Calculated properties

rhombohedral MgHg6Te7 in R3m, under uniaxial strain of -1.6% in the [0001] direction
functional: PET-MAD-S 1.6+D3(BJ) (machine-learned potential)
average volume per atom: 34.4 Å3/atom